First-principles data

At the r2SCAN level, tetragonal Co₃Ni (I4/mmm) shows a magnetic moment per atom of 1.54 μB/atom.
At the HSE06 level, cubic H₆Rb₃Ru (Fm-3m) (at 3 GPa) shows a magnetic moment per atom of 0.10 μB/atom.